Computed values

GeSb2Te4 in No. 160, two-dimensional crystal, 1 layer by HSE03 (remark: doubtful: the step to a band edge, which was taken from another method's bands, may not hold here) -> calculated energy gap 0.4 eV
CdI2, two-dimensional crystal by GGA-PBEsol -> calculated energy gap 2.4 eV
SnBiSbTe4 in No. 160, two-dimensional crystal, 2 layers by LDA -> calculated energy gap 0.4 eV
Zn3CdS3Se in Cm by GGA-PBEsol -> calculated energy gap 1.5 eV